DFT results

PtSi3P2 (#1) was studied in DFT-r2SCAN, where its volume equals 17 Å³ per atom.
CaPt2Al3 (C2/m) was studied in DFT-r2SCAN, where its energy of formation equals -1.0 eV per atom.
Within DFT-HSE06, BaGaAlS4 (#125) is found to have a calculated band gap of 3.8 eV.
Within DFT-r2SCAN, Gd5Te7 (#12) (remark: the magnetic order is undecided) is found to have a largest atomic moment of 7.09 μB, a magnetisation of 0.00 T, a size of the spin polarisation at Fermi level of 0.00 % and a lead of parallel spins over the best other order of -3 meV per magnetic atom.
Within r²SCAN+rVV10, Ca4Au3Bi (Pmm2) is found to have a calculated band gap of 0.0 eV.
Within r²SCAN+rVV10, Cs2ZnF4 (#139) is found to have a bulk modulus of 43 GPa.
Within r²SCAN+rVV10, TaRhSi (#62) is found to have a density of 12.00 g/cm³, an energy above competing phases of -155 meV/atom, a cohesive energy of 7.23 eV/atom and a states at Fermi level of 0.17 per eV per atom.
The (11-21) facet of TiMnAs (#189) was studied in r²SCAN+rVV10, where its surface energy equals 1.6 J/m².
Within optB86b-vdW, Y2O2Se (yttrium oxyselenide) (#164) is found to have a density of 5.58 g/cm³ and an energy above competing phases of -88 meV/atom.
Na12Cd7In (#148) was studied in r²SCAN+rVV10, where its net moment equals 0.0 μB per atom.
In the lab, Ga2O3 (R-3c) shows a band gap of 5.1 eV (α, corundum). alpha-gallium oxide was studied in an optimally tuned hybrid with spin-orbit coupling, where its calculated band gap equals 5.3 eV.
Within DFT-r2SCAN, Mn4Cu2Ga2N (#123) is found to have an elongation of the equilibrium shape of 1, a flatness of the equilibrium shape of 1.141, a share of the equilibrium shape on its main form of face of 32 %, a mean surface energy of the equilibrium shape of 1.33 J/m², a formation energy of a 5 nm particle of -0.131 eV per atom and a sphericity of the equilibrium shape of 0.94.
The (0001) facet of TaRhGa (#194) was studied in DFT-r2SCAN, where its work function equals 4.0 eV.
Within DFT-r2SCAN, ZrNbN2 (#123) (remark: 100% if the elements aren't told apart) is found to have a share of the equilibrium shape on its main form of face of 68 %.
Within r²SCANh, ordered Mg0.5Cd0.25Zn0.25S (#121) is found to have a net moment of 0.0 μB per atom.
Within DFT-r2SCAN, the (100) surface of CaCo2Si3 (Cmcm) is found to have an adsorption energy of whole NH3 in r2SCAN of -0.82 eV.